DFT results

LISe in Pna2₁ by r²SCAN+rVV10 -> total magnetic moment per atom 0.0 μB per atom
Ag1 Th2 in I4/mcm by DFT (PBE) -> ρ_calc 11.24 g/cc, E_hull (compound itself excluded from the hull) 20 meV per atom, cohesive energy 5.11 eV per atom, Fermi-level density of states 1.41 per eV per atom
monoclinic copper germanium sulphide by r²SCAN+rVV10 -> averaged effective mass of the heavier carrier type (electron or hole) 0.64 m0
Ba3SnTa2O9 in P63/m by r²SCAN+rVV10 -> ΔHf -3.0 eV per atom
Ba1 Hg2 Mg2 in I4/mmm, wavelength: 555, thickness: 10 by DFT (PBEsol) -> minimum principal-axis plasma energy ħω_p,min 4.83 eV, middle principal plasma frequency normalised by the highest 1, reflectivity R(λ = 555 nm) 67 %, −ε1/ε2 at 555 nm 1.03, lightness index L* 86, a* (CIE 1976 L*a*b*) 0.00
La1 Sb1 Sc1 in I4/mmm by DFT (PBEsol) (remark: the magnetic order is undecided) -> total magnetic moment per atom 0.1 μB per atom
Br5 Cs1 Sn2 in I4/mcm by r²SCAN+rVV10 with independent particles and HSE06's gap, at 589 nm -> Δn at 589 nm (for hν < direct Eg) 0.134, refractive index at 589 nm (for photon energies below the direct gap) 2.30
Cl3 In1 Sn1 in Cmc2₁ by r²SCAN+rVV10 with independent particles and HSE06's gap, at 589 nm -> Δn at 589 nm (for hν < direct Eg) 0.023, refractive index at 589 nm (for photon energies below the direct gap) 2.41